| compound | case | theory | remark | E_seg at the most stable site (reference: most stable site in bulk W, negative = bound) [eV] |
|---|---|---|---|---|
| Si-decorated bcc W Σ11(113)[1-10] symmetric tilt GB | solute coverage 1.0 atoms/nm² | PBEsol | the same calculation in r2SCAN missed its lab check | -1.71 |